Q: What does r²SCAN ΔSCF on r²SCAN+rVV10 geometries give for a Cl atom (bonded to Al of the surface) of reacted AlMe2Cl (split into C2H6Al (on Al and O) and Cl (on Al)) on clean amorphous Al2O3 surface (areal coverage of 0.90 per square nanometer) (remark: not checked against measurements; one small patch, and a learned potential made the glass; other products may be lower)?
A: The core-level Cl 2p3/2 binding-energy shift (relative to Cl bonded to Al in gaseous AlMe2Cl) is -1.02 eV, the initial-state part of the Cl 2p3/2 shift (relative to Cl bonded to Al in gaseous AlMe2Cl) is 0.08 eV and the final-state (screening) part of the Cl 2p3/2 shift (relative to Cl bonded to Al in gaseous AlMe2Cl) is -1.10 eV.

Q: What does rev-vdW-DF2 give for an ordered monolayer of the thiol C12H26S (R-SH → RS* + H*, R = dodecyl, H* on a surface anion) on bare (-111)-oriented monoclinic HfO2 surface (2.29 molecules per square nanometre, with 1 in the computational cell) (remark: this kind of calculation missed its lab check)?
A: The film thickness from the topmost atom of the uncoated substrate to the topmost atom of the monolayer, ignoring hydrogen is 7.4 Å.